Computed values

Ge/Ti co-substituted Pca2₁ Hf0.5Zr0.5O2 (Ge on 3.12% of cation sites, Ti on 3.12% of cation sites), stress-free, one quasi-random Hf15Zr15GeTiO64 cell, lowest unconstrained path found for polarization reversal in 32 formula units / DFT (PBEsol) (remark: not checked against measurements; may be too low; the saddle is unconfirmed) / ferroelectric switching barrier 27.5 meV per formula unit
polar orthorhombic (Pca21) HfO2 with Sn on 6.25% of the cation sites, (001) film at -2% biaxial strain, one quasi-random Hf30Sn2O64 cell, uniform polarization reversal through the tetragonal structure / DFT (LDA) (remark: not checked against measurements) / ferroelectric switching barrier 77.3 meV per formula unit / energy of the switched state relative to the initial state, with the dopant sites unchanged 0.6 meV per formula unit / switched charge density along c divided by two (Ps) 61.2 μC cm⁻²
orthorhombic Pca2_1 ZrO2:Mg (3.12% of cation sites) with compensating vacancies on 1.56% and additional uncompensated vacancies on 3.12% of the O sites, stress-free, one quasi-random Zr31MgO61 cell, uniform polarization reversal with oxygen crossing the cation planes, through Pbcm / DFT (LDA) (remark: not checked against measurements) / ferroelectric switching barrier 113.3 meV per formula unit / energy of the switched state relative to the initial state, with the dopant sites unchanged 15.7 meV per formula unit / switched charge density along c divided by two (Ps) 65.9 μC cm⁻²
wurtzite AlN with 12.5% Ca and 12.5% Sn on the cation sublattice, stress-free, one quasi-random Al36Ca6Sn6N48 cell, lowest unconstrained path found for polarization reversal in 48 formula units / DFT (LDA) (remark: not checked against measurements) / ferroelectric switching barrier 70.3 meV per formula unit
polar orthorhombic (Pca21) Hf0.5Zr0.5O2 with Sr on 3.12% of the cation sites and compensating vacancies on 1.56% of the O sites, (111) film at -2% biaxial strain, one quasi-random Zr16Hf15SrO63 cell, uniform polarization reversal through the tetragonal structure / r2SCAN+rVV10 (remark: not checked against measurements; the tetragonal structure is distorted) / ferroelectric switching barrier 56.5 meV per formula unit / energy of the switched state relative to the initial state, with the dopant sites unchanged 42.3 meV per formula unit / switched charge density along c divided by two (Ps) 52.2 μC cm⁻² / projection of the spontaneous electric polarisation onto the film normal 31.1 μC cm⁻²
Se-doped wurtzite ZnO (8.33% anion substitution), stress-free, Zn48O44Se4 cell, lowest unconstrained path found for polarization reversal in 48 formula units / DFT (r2SCAN) (remark: not checked against measurements) / ferroelectric switching barrier 61.7 meV per formula unit
vacancy-compensated Zn-doped Pca2₁ ZrO2, Zn on 3.12% of cation sites and vacancies on 1.56% of O sites, (001) film at -2% biaxial strain, one quasi-random Zr31ZnO63 cell, lowest unconstrained path found for polarization reversal in 32 formula units / r2SCAN+rVV10 (remark: not checked against measurements; the path passes a structure below both polar states) / ferroelectric switching barrier 25.4 meV per formula unit
vacancy-compensated Y-doped Pca2₁ Hf0.5Zr0.5O2, Y on 12.5% of cation sites and vacancies on 3.12% of O sites, (111) film at +2% biaxial strain, one quasi-random Hf14Zr14Y4O62 cell, lowest unconstrained path found for polarization reversal in 32 formula units / DFT (r2SCAN) (remark: not checked against measurements; the polar phase is strongly distorted) / ferroelectric switching barrier 46.8 meV per formula unit